{"formula": "rock-salt ClCs", "sg": "Fm-3m, #225", "xc": "DFT-PBEsol", "highest zone-centre vibration of the computed cell [cm⁻¹]": 105.9}
{"formula": "Cd2RhYZn2", "sg": "Imm2, #44", "xc": "PET-OMat-S (machine-learned potential)", "highest zone-centre vibration of the computed cell [cm⁻¹]": 271.0}
{"formula": "AlLaPb2", "sg": "P-3m1, #164", "xc": "DFT-r2SCAN", "highest zone-centre vibration of the computed cell [cm⁻¹]": 220.9}
{"formula": "BrC4IK2N4", "sg": "C2/m, #12", "xc": "PET-MAD-S 1.6 (machine-learned potential)", "highest zone-centre vibration of the computed cell [cm⁻¹]": 2168}